First-principles data

1. RuTaBa2O6 in P4/mmm, tetragonal, uniaxial strain ε = -2% along [100]: PBEsol (remark: doubtful) strain-induced change in total energy 4.874 meV per atom, applied uniaxial stress (σ > 0 for tension) -5.655 GPa
2. SnCdSb2 in I-42d, tetragonal, (001) biaxial strain, ε = -1.5%: r2SCAN strain-induced change in total energy 2.851 meV per atom, average in-plane normal stress (+ tensile, − compressive) -0.843 GPa
3. orthorhombic ZrSrO3 in Pnma, orthorhombic, +2.25% equibiaxial strain in (001), other strain components zero: rigid-ion Morse (force field) strain-induced change in total energy 15.64 meV per atom, average in-plane normal stress (+ tensile, − compressive) 7.541 GPa
4. CoFe4 in R-3m, rhombohedral, (0001) biaxial strain, ε = -3.6%: PET-MAD-S 1.6 (machine-learned potential) strain-induced change in total energy 56.95 meV per atom, average in-plane normal stress (+ tensile, − compressive) -28.74 GPa
5. MoSSe, free-standing 2D crystal, biaxially strained in plane by +1%: PET-OMAD-S (machine-learned potential) strain-induced change in total energy 2.700 meV per atom, mean in-plane stress (σxx + σyy)/2 (negative in compression) 1.452 N/m
6. rock-salt CaS in Fm-3m, +2% uniaxial strain along [001]: revPBE strain-induced change in total energy 2.783 meV per atom, applied uniaxial stress (σ > 0 for tension) 1.811 GPa
7. CdMgSiGeO6 in R3, rhombohedral, (0001) biaxial strain, ε = +2.25%: PBE strain-induced change in total energy 13.33 meV per atom, average in-plane normal stress (+ tensile, − compressive) 9.172 GPa
8. Cu2O in Pn-3m, cubic, (001) biaxial strain, ε = +4.5%: PBEsol strain-induced change in total energy 7.522 meV per atom
9. Ti2ZrPb3O9 in P4mm, tetragonal, (100) biaxial strain, ε = +2.4%: SevenNet-0 (machine-learned potential) strain-induced change in total energy 5.164 meV per atom, average in-plane normal stress (+ tensile, − compressive) 2.252 GPa
10. WS2 in P63/mmc, hexagonal, uniaxial strain ε = +1% along [11-20]: PET-OMAD-S+D3(BJ) (machine-learned potential) strain-induced change in total energy 1.189 meV per atom, applied uniaxial stress (σ > 0 for tension) 2.326 GPa
11. VMoN2 in P-6m2, -1% biaxial strain in the (0001) plane: PET-OMAD-S (machine-learned potential) strain-induced change in total energy 3.682 meV per atom, average in-plane normal stress (+ tensile, − compressive) -6.651 GPa
12. Nb4TaN5 in Amm2, orthorhombic, (001) biaxial strain, ε = +2.25%: PBEsol (remark: doubtful: two programs disagree under PBEsol) strain-induced change in total energy 24.25 meV per atom
13. Cs3BrI2 in C2/m, monoclinic, (010) biaxial strain, ε = +3%: PBEsol strain-induced change in total energy 5.217 meV per atom, average in-plane normal stress (+ tensile, − compressive) 0.598 GPa
14. tetragonal TiBaO3 in P4mm, tetragonal, +1% equibiaxial strain in (100), other strain components zero: WC strain-induced change in total energy 2.468 meV per atom, average in-plane normal stress (+ tensile, − compressive) 2.939 GPa
15. Ga3PAs2 in P3m1, -2% uniaxial strain along [1-100]: MACE-MPA-0 (machine-learned potential) strain-induced change in total energy 2.792 meV per atom, applied uniaxial stress (σ > 0 for tension) -1.951 GPa
16. MoW3O12 in P4, tetragonal, +2% equibiaxial strain in (001), other strain components zero: PET-OMAD-S (machine-learned potential) strain-induced change in total energy 5.560 meV per atom, average in-plane normal stress (+ tensile, − compressive) 4.086 GPa
17. Nb3TaP4 in C2, monoclinic, under uniaxial strain of +2.25% in the [100] direction, other dimensions fixed: r2SCAN strain-induced change in total energy 10.25 meV per atom, applied uniaxial stress (σ > 0 for tension) 9.174 GPa
18. zinc-blende BP in F-43m, -3% uniaxial strain along [110]: PBE+D3(BJ) strain-induced change in total energy 13.19 meV per atom, applied uniaxial stress (σ > 0 for tension) -12.31 GPa
19. WPb3O5BrCl in Cmcm, orthorhombic, -3% equibiaxial strain in (010), other strain components zero: r2SCAN (remark: doubtful) strain-induced change in total energy 17.39 meV per atom
20. Al3GaO6 in R3, rhombohedral, (0001) biaxial strain, ε = +0.75%: MACE-MPA-0 (machine-learned potential) strain-induced change in total energy 1.611 meV per atom, average in-plane normal stress (+ tensile, − compressive) 3.772 GPa
21. CuTe2Cl, free-standing 2D crystal, biaxially strained in plane by +3.6%: PBE strain-induced change in total energy 8.853 meV per atom, mean in-plane stress (σxx + σyy)/2 (negative in compression) 0.704 N/m
22. HfPbO3 in R3m, rhombohedral, (0001) biaxial strain, ε = -1%: PET-OMat-S (machine-learned potential) strain-induced change in total energy 2.542 meV per atom, average in-plane normal stress (+ tensile, − compressive) -2.801 GPa
23. Nb2PbBa3O9 in P63/mmc, hexagonal, (0001) biaxial strain, ε = -1%: PBEsol strain-induced change in total energy 1.874 meV per atom, average in-plane normal stress (+ tensile, − compressive) -1.745 GPa
24. ScInN2 in R-3m, +3% biaxial strain in the (10-10) plane, other dimensions held: PBEsol (remark: doubtful) strain-induced change in total energy 28.47 meV per atom
25. Al5PAs4 in R3m, rhombohedral, +1% equibiaxial strain in (0001), other strain components zero: GFN1-xTB (tight binding) strain-induced change in total energy 2.117 meV per atom, average in-plane normal stress (+ tensile, − compressive) 1.529 GPa
26. In2NAs in P3m1, -1.5% biaxial strain in the (0001) plane: PET-OMat-S (machine-learned potential) strain-induced change in total energy 3.233 meV per atom, average in-plane normal stress (+ tensile, − compressive) -1.547 GPa
27. GeSiO4 in Cmmm, +2.4% uniaxial strain along [001], other dimensions held: rigid-ion Morse (force field) strain-induced change in total energy 8.598 meV per atom, applied uniaxial stress (σ > 0 for tension) 12.48 GPa
28. Al3Ga3P4As2 in Pmm2, orthorhombic, uniaxial strain ε = +2% along [010]: SevenNet-l3i5 (machine-learned potential) strain-induced change in total energy 2.619 meV per atom, applied uniaxial stress (σ > 0 for tension) 1.932 GPa
29. Zn3HgSe2Te2 in Pmm2, orthorhombic, under uniaxial strain of +1.5% in the [100] direction, other dimensions fixed: PBEsol strain-induced change in total energy 1.458 meV per atom, applied uniaxial stress (σ > 0 for tension) 1.281 GPa
30. Zn5Hg3S8 in P3m1, trigonal, (0001) biaxial strain, ε = +1%: AM05 strain-induced change in total energy 1.454 meV per atom, average in-plane normal stress (+ tensile, − compressive) 1.035 GPa
31. MnFeNi6 in P4/mmm, +2% biaxial strain in the (001) plane, other dimensions held: MACE-MPA-0 (machine-learned potential) strain-induced change in total energy 11.57 meV per atom, average in-plane normal stress (+ tensile, − compressive) 7.752 GPa
32. NbTaCN in Cm, monoclinic, uniaxial strain ε = -2.4% along [010]: MACE-MPA-0 (machine-learned potential) strain-induced change in total energy 9.219 meV per atom, applied uniaxial stress (σ > 0 for tension) -11.13 GPa